Computed values

- α-alumina (space group R-3c, no. 167), F on the O site (F_O), lowest formation energy configuration for each q: DD-r2SCAN (remark: not checked against measurements) lowest principal value of the elastic dipole (positive if it expands the crystal) (charge +1, Fermi level at the valence band top) -2.2 eV, middle principal value of the elastic dipole (positive if it expands the crystal) (charge +1, Fermi level at the valence band top) 1.1 eV, highest principal value of the elastic dipole (positive if it expands the crystal) (charge +1, Fermi level at the valence band top) 8.2 eV
- L12 scandium trialuminide, Sb on the Al site (Sb_Al): PBEsol (remark: not checked against measurements) lowest principal value of the elastic dipole (positive if it expands the crystal) 4.4 eV, middle principal value of the elastic dipole (positive if it expands the crystal) 4.4 eV, highest principal value of the elastic dipole (positive if it expands the crystal) 4.6 eV
- m-hafnium oxide, N–Cu defect pair (N_O–Cu_i), lowest formation energy configuration for each q: DD-r2SCAN (remark: the supercell may bias an open shell's anisotropy; not checked against measurements) lowest principal value of the elastic dipole (positive if it expands the crystal) (charge +1, Fermi level at the valence band top) 1.6 eV, middle principal value of the elastic dipole (positive if it expands the crystal) (charge +1, Fermi level at the valence band top) 9.5 eV, highest principal value of the elastic dipole (positive if it expands the crystal) (charge +1, Fermi level at the valence band top) 15.9 eV
- monoclinic gallium oxide, interstitial Cu atom (Cu_i), in the energetically most favorable arrangement on its migration route: r2SCAN (remark: not checked against measurements) lowest principal value of the elastic dipole (positive if it expands the crystal) (charge +1, Fermi level at the valence band top) 9.3 eV, middle principal value of the elastic dipole (positive if it expands the crystal) (charge +1, Fermi level at the valence band top) 11.6 eV, highest principal value of the elastic dipole (positive if it expands the crystal) (charge +1, Fermi level at the valence band top) 16.2 eV